## CdCl$_{2}$Tl$_{2}$ in I4/mmm, no. 139
OFR2 results
volume: 34 Å³ per atom

## Ge$_{2}$PbTe$_{3}$ in Cm, no. 8, +2% biaxial strain in the (001) plane
r2SCAN results
volume: 32 Å³ per atom